Simulation summary

## wurtzite ZnO [P63mc], Ag on Zn's site next to interstitial H, charge +1, spin 1/2, about Cs symmetry, nucleus: Zn with 4 O at 1.96 to 2.01 Å, 3.76 Å from the atom with the most spin
hybrid DFT (HSE06) results
remark: sensitive to the k-mesh; the isotropic part lacks core polarization
smallest-magnitude principal value of the ⁶⁷Zn hyperfine tensor: -2.19 MHz
⁶⁷Zn principal hyperfine coupling constant (intermediate in magnitude): -5.24 MHz
largest-magnitude principal value of the ⁶⁷Zn hyperfine tensor: -6.57 MHz